Calculated properties

## pair of neutral Nb and Xe atoms in vacuum, lowest-lying state found, measured from the free-atom dissociation limit
scalar-relativistic CCSD(T) results
remark: not checked against measurements
E_int at R = 0.8 Å: 645.5 eV
E_int at R = 0.9 Å: 415.9 eV
E_int at R = 1 Å: 278.0 eV
E_int at R = 1.1 Å: 189.3 eV
E_int at R = 1.2 Å: 130.2 eV
E_int at R = 1.3 Å: 90.50 eV

## an isolated pair of neutral Be and Nb atoms, lowest electronic state found, relative to the separate atoms
scalar-relativistic PBE0 results
remark: not checked against measurements
E_int at R = 0.8 Å: 84.90 eV
E_int at R = 0.9 Å: 52.60 eV
E_int at R = 1 Å: 32.51 eV
E_int at R = 1.1 Å: 20.29 eV
E_int at R = 1.2 Å: 13.01 eV
E_int at R = 1.3 Å: 8.717 eV

## pair of neutral I and Hf atoms in vacuum, lowest-lying state found, measured from the free-atom dissociation limit
scalar-relativistic CCSD(T) results
remark: not checked against measurements
E_int at R = 0.6 Å: 2211.3 eV
E_int at R = 0.7 Å: 1263.2 eV
E_int at R = 0.8 Å: 746.7 eV
E_int at R = 0.9 Å: 462.4 eV
E_int at R = 1 Å: 298.2 eV

## an isolated pair of neutral Kr and Os atoms, lowest electronic state found, relative to the separate atoms
scalar-relativistic PBE0 results
remark: not checked against measurements
E_int at R = 0.8 Å: 576.3 eV
E_int at R = 0.9 Å: 357.8 eV
E_int at R = 1 Å: 225.6 eV

## an isolated pair of neutral N and La atoms, lowest electronic state found, relative to the separate atoms
scalar-relativistic r2SCAN results
remark: not checked against measurements; r2SCAN's free La atom has a configuration that isn't the lowest in CCSD(T)
E_int at R = 1.4 Å: -0.533 eV
E_int at R = 1.5 Å: -3.641 eV

## pair of neutral Nb and Rh atoms in vacuum, lowest-lying state found, measured from the free-atom dissociation limit
scalar-relativistic PBE0 results
remark: not checked against measurements
E_int at R = 1.3 Å: 36.89 eV
E_int at R = 1.4 Å: 20.03 eV
E_int at R = 1.5 Å: 9.570 eV
E_int at R = 1.6 Å: 3.287 eV
E_int at R = 1.8 Å: -2.376 eV
E_int at R = 2 Å: -3.737 eV

## pair of neutral P and Y atoms in vacuum, lowest-lying state found, measured from the free-atom dissociation limit
scalar-relativistic ωB97M-V results
remark: not checked against measurements
E_int at R = 1.1 Å: 76.67 eV
E_int at R = 1.2 Å: 49.68 eV
E_int at R = 1.3 Å: 31.86 eV
E_int at R = 1.4 Å: 20.40 eV
E_int at R = 1.5 Å: 12.96 eV
E_int at R = 1.6 Å: 7.735 eV

## pair of neutral In and Pb atoms in vacuum, lowest-lying state found, measured from the free-atom dissociation limit
scalar-relativistic PBE0 results
remark: not checked against measurements; lacks spin-orbit coupling, which matters here
E_int at R = 1.2 Å: 145.5 eV
E_int at R = 1.3 Å: 94.21 eV
E_int at R = 1.4 Å: 61.16 eV
E_int at R = 1.5 Å: 39.83 eV
E_int at R = 1.6 Å: 25.92 eV
E_int at R = 1.8 Å: 10.67 eV

## pair of neutral Ar and Sr atoms in vacuum, lowest-lying state found, measured from the free-atom dissociation limit
scalar-relativistic r2SCAN results
remark: not checked against measurements
E_int at R = 1.2 Å: 68.76 eV
E_int at R = 1.3 Å: 49.26 eV
E_int at R = 1.4 Å: 35.16 eV
E_int at R = 1.5 Å: 25.25 eV
E_int at R = 1.6 Å: 18.15 eV
E_int at R = 1.8 Å: 9.287 eV

## pair of neutral O and Zr atoms in vacuum, lowest-lying state found, measured from the free-atom dissociation limit
scalar-relativistic ωB97M-V results
remark: not checked against measurements
E_int at R = 0.45 Å: 897.9 eV
E_int at R = 0.5 Å: 668.7 eV
E_int at R = 0.6 Å: 383.8 eV
E_int at R = 0.7 Å: 218.5 eV
E_int at R = 0.8 Å: 122.3 eV
E_int at R = 0.9 Å: 67.44 eV

## pair of neutral N and Ag atoms in vacuum, lowest-lying state found, measured from the free-atom dissociation limit
scalar-relativistic PBE0 results
remark: not checked against measurements
E_int at R = 0.45 Å: 915.8 eV
E_int at R = 0.5 Å: 680.1 eV
E_int at R = 0.6 Å: 373.0 eV
E_int at R = 0.7 Å: 207.9 eV
E_int at R = 0.8 Å: 120.2 eV
E_int at R = 0.9 Å: 71.87 eV

## pair of neutral Lu and Au atoms in vacuum, lowest-lying state found, measured from the free-atom dissociation limit
scalar-relativistic Hartree-Fock results
remark: not checked against measurements
E_int at R = 1.6 Å: 20.15 eV
E_int at R = 1.8 Å: 8.152 eV
E_int at R = 2 Å: 2.544 eV
E_int at R = 2.2 Å: -0.107 eV